DFT results

crystal  method  result
hexagonal Ba4Ta2O9(0001) covered by fcc Pb(111)  r2SCAN+rVV10  shortest interatomic distance across the interface 2.36 Å; interface dipole Δ 2.74 eV
P4/nmm LaSF(001) on Pa-3 RuS2(100)  r2SCAN+rVV10  work of interfacial separation 1.58 J m⁻²; shortest interatomic distance across the interface 2.56 Å; interface dipole Δ -0.42 eV